Simulation summary

| Compound | Symmetry | Functional | Result |
|---|---|---|---|
| trigonal CaAl₂Sn₂ | P3̄m1, trigonal | DFT (r2SCAN) | mean imaginary part of the interband dielectric function from 800 to 2500 nm 3.0 |
| monoclinic Sc₆BiSb₃As₂ | C2/m, monoclinic | DFT (r2SCAN) | formation energy from the elements -1.20 eV per atom |
| triclinic C₈H₁₀KNO₆S | P1̄, triclinic | r²SCAN+rVV10 | B_0 19 GPa |
| tetragonal YNiGa₃Ge | I4mm, tetragonal | DFT (r2SCAN) | nearest-neighbour Ni–Ge distance 2.25 Å; nearest-neighbour Ni–Ga distance 2.32 Å; nearest-neighbour Y–Ge distance 2.95 Å |